Calculated properties

formula	space group	theory	remark	energy relative to the composition-weighted average of Li2PbGeSe4 and Li2PbGeS4 in their I-42m forms [meV per atom]
Li2PbGeSeS3	Cm	rSCAN	doubtful: it includes the strain energy of another functional's geometry	1.951